- triclinic C14H21N3OS [P-1]: r²SCAN + spin-orbit coupling band gap Eg including spin-orbit coupling (r2SCAN) 3.97 eV
- rhombohedral B36 C1 Ca3 Si9 [R3m]: r²SCAN + spin-orbit coupling band gap Eg including spin-orbit coupling (r2SCAN) 1.87 eV
- rhombohedral Ac2 O6 Pb1 Sr1 [R3]: r²SCAN + spin-orbit coupling band gap Eg including spin-orbit coupling (r2SCAN) 2.53 eV
- trigonal Ag3 Cs1 S1 Se1 [P3m1]: r²SCAN + spin-orbit coupling band gap Eg including spin-orbit coupling (r2SCAN) 2.12 eV